DFT-HSE06 predicts that the Cl_O defect in La6WO12 (#148) (18f lattice site located at 0.04, 0.86, 0.89) has an E(0/+) - E_VBM of 3.59 eV and an E_CBM - E(0/+) of 0.98 eV.
DFT-r2SCAN gives paired As-on-Sc and Sc-on-As antisites in Sc6AsS5 (#12) (charge: 0) (remark: ends as another defect, in which an exchanged atom lies far from the site that it was given) a ΔE for site exchange of a nearby atom pair of 6.31 eV.